{"compound": "SrHgIn₂Ge", "space_group": "I4mm", "system": "-2.4% (110) biaxial strain, out-of-plane dimension fixed", "method": "GGA-PBEsol", "mean density of states in a window of roughly ±0.2 eV centred on EF [states/eV per atom]": 0.301, "strain energy Es [meV per atom]": 10.23, "average of the two in-plane principal stresses (tension taken as positive) [GPa]": -2.844}
{"compound": "VPt₂Se₄Te₂", "space_group": "C2/m", "method": "SCAN+rVV10", "mean density of states in a window of roughly ±0.2 eV centred on EF [states/eV per atom]": 0.267, "spin polarization near the Fermi level [%]": 21.30, "highest spin moment of any atom [μB]": 1.817}
{"compound": "IrPdNi₂Ge₂", "space_group": "P4mm", "method": "r²SCAN+rVV10", "mean density of states in a window of roughly ±0.2 eV centred on EF [states/eV per atom]": 0.398}
{"compound": "NiSi (nickel monosilicide)", "space_group": "Immm", "method": "r²SCAN", "mean density of states in a window of roughly ±0.2 eV centred on EF [states/eV per atom]": 0.532, "average electron speed at the Fermi level [10⁵ m/s]": 4.506}
{"compound": "In₂B₃As₂Sb₃", "space_group": "R3m", "method": "GGA-PBEsol", "mean density of states in a window of roughly ±0.2 eV centred on EF [states/eV per atom]": 0.197}
{"compound": "ZrW3Ge2", "space_group": "I4mm", "method": "DFT-LDA", "mean density of states in a window of roughly ±0.2 eV centred on EF [states/eV per atom]": 0.433}
{"compound": "BaMg₂AuZn", "space_group": "I4mm", "method": "MS-B86bl", "mean density of states in a window of roughly ±0.2 eV centred on EF [states/eV per atom]": 0.681}
{"compound": "Zr₂WIn", "space_group": "P4/mmm", "method": "r²SCAN", "mean density of states in a window of roughly ±0.2 eV centred on EF [states/eV per atom]": 0.527, "average electron speed at the Fermi level [10⁵ m/s]": 4.395, "polarization-averaged intraband plasma energy [eV]": 3.930, "ωp (basal plane) [eV]": 4.232, "free-carrier plasma energy in the c direction [eV]": 3.243, "product of resistivity and electron mean free path, averaged over directions [10⁻¹⁶ Ω m²]": 15.77}
{"compound": "Ni₂GeSi", "space_group": "Pmc2₁", "method": "r²SCAN+rVV10", "mean density of states in a window of roughly ±0.2 eV centred on EF [states/eV per atom]": 0.248}
{"compound": "HfPdCu₄", "space_group": "F-43m", "method": "GGA-PBEsol", "mean density of states in a window of roughly ±0.2 eV centred on EF [states/eV per atom]": 0.458, "Hill shear modulus [GPa]": 71.27, "Hill Young's modulus EH [GPa]": 188.9, "elastic constant C11 [GPa]": 278.8, "elastic constant C12 [GPa]": 130.8, "elastic constant C44 [GPa]": 69.50}
{"compound": "PbCdSn₂Sb₄", "space_group": "I-4", "system": "(001)-plane biaxial strain: -0.8%", "method": "HSE", "mean density of states in a window of roughly ±0.2 eV centred on EF [states/eV per atom]": 0.182, "strain energy Es [meV per atom]": 0.535, "average of the two in-plane principal stresses (tension taken as positive) [GPa]": -0.282}
{"compound": "NbIrP", "space_group": "P-62m", "system": "using the ZrIrP cell parameters", "method": "DFT-LDA", "mean density of states in a window of roughly ±0.2 eV centred on EF [states/eV per atom]": 0.674}
{"compound": "LaCoGe₃", "space_group": "I4mm", "method": "GGA-PBEsol", "mean density of states in a window of roughly ±0.2 eV centred on EF [states/eV per atom]": 0.375, "polarization-averaged intraband plasma energy [eV]": 3.461, "ωp (basal plane) [eV]": 3.420, "free-carrier plasma energy in the c direction [eV]": 3.540, "product of resistivity and electron mean free path, averaged over directions [10⁻¹⁶ Ω m²]": 20.05, "in-plane ρλ product [10⁻¹⁶ Ω m²]": 21.54}
{"compound": "Sc₂ZnSi₂", "space_group": "P4/mbm", "method": "HSE", "mean density of states in a window of roughly ±0.2 eV centred on EF [states/eV per atom]": 0.205}
{"compound": "Hf2Mo2C3N", "space_group": "Pmmm", "method": "r²SCAN+SOC", "mean density of states in a window of roughly ±0.2 eV centred on EF [states/eV per atom]": 0.282}
{"compound": "AgSeF₆", "space_group": "Fm-3m", "method": "rSCAN", "mean density of states in a window of roughly ±0.2 eV centred on EF [states/eV per atom]": 0.154}